DFT results

- Mg2SrBa8 in C2/m: r²SCAN ω_p 1.28 eV, root-mean-square Fermi velocity 1.85 ×10⁵ m/s, interconnect figure of merit ρλ 60.0 ×10⁻¹⁶ Ω m², lowest free-carrier plasma energy 1.19 eV, maximum plasma frequency 1.36 eV, ρλ product along the best axis 53.7 ×10⁻¹⁶ Ω m²